HfCs2Cl4Br2 in C2/m, No. 12
functional: HSE06
lowest q = 0 optical phonon frequency ν_opt (minus sign if imaginary): 29.48 cm⁻¹

Ag2Ga2S3Te in C2, -0.75% biaxial strain in the (010) plane
functional: PBEsol
lowest q = 0 optical phonon frequency ν_opt (minus sign if imaginary): 22.52 cm⁻¹

InAu2Hf in Fm-3m, No. 225
functional: HISS
calculated E_gap: 0.00 eV

SrZnSO5 in C2/c
functional: HSE06
calculated Eg (direct): 3.414 eV

Cd3HgS2Te2 in P3m1, No. 156
functional: HSE06
cell volume per atom: 30.3 Å³ per atom

NiCu in R-3m
functional: r²SCAN
mean density of states in a window of roughly ±0.2 eV centred on EF: 0.909 states/eV per atom
mean Fermi speed: 3.278 10⁵ m/s
spin polarisation of the electronic states near the Fermi level: -66.52 %
largest atomic spin magnetic moment: 0.692 μB

SnCaSr2O in P4/mmm, No. 123
functional: LDA
remark: doubtful: the cell and its end members may not have kept one structure
energy relative to the composition-weighted average of Ca3SnO and Sr3SnO in their Pm-3m forms: 21.92 meV/atom

Pt4SeS3 in I-42m, No. 121
functional: PBEsol
remark: doubtful
direction-averaged hole mass mh (harmonic mean): 0.382 mₑ

PtSnHf2Se8 in P2/m, No. 10, uniaxial strain ∥ [100]: +2.4%, transverse dimensions constant
functional: r²SCAN+D3(BJ)
mean density of states in a window of roughly ±0.4 eV centred on EF: 0.217 states/eV per atom
ΔE vs. the undeformed cell: 4.044 meV/atom
uniaxial normal stress (compression negative): 2.212 GPa

HgZn4SeTe4 in I-4, No. 82
functional: r²SCAN+rVV10
calculated Eg (direct): 1.159 eV

Ga4Sb3As in P3m1
functional: rVV10
mean density of states in a window of roughly ±0.2 eV centred on EF: 0.043 states/eV per atom

Zn3BeTe4 in P-4m2, No. 115
functional: LDA
calculated E_gap: 1.48 eV

antifluorite SnCa2
functional: r²SCAN
cell volume per atom: 35.9 Å³ per atom

ZnMg2SSeTe in C2, No. 5
functional: PBEsol
mean clamped-ion dielectric constant: 5.751
orientationally averaged refractive index in the long-wavelength limit: 2.398

Ag2SiS3 in Cc, No. 9
functional: AM05
remark: doubtful
direction-averaged hole mass mh (harmonic mean): 1.540 mₑ

Sn2BiNaO6 in Imm2, No. 44
functional: r²SCAN+D3(BJ)-ATM
cell volume per atom: 12.7 Å³ per atom